Calculated properties

Q: What does HSE06 give for LiRa4Sb3O12 (Im-3m)?
A: The theoretical E_g^SOC is 3.24 eV.

Task: estimate the r2SCAN+rVV10 result for CsMnAmSe3 (Cmcm).
Answer: V/N 31.3 Å³ per atom